Calculations on TiMoSeTe3 in P3m1 with rSCAN (remark: doubtful: it includes the strain energy of another functional's geometry) yield a formation energy of -0.62 eV atom⁻¹.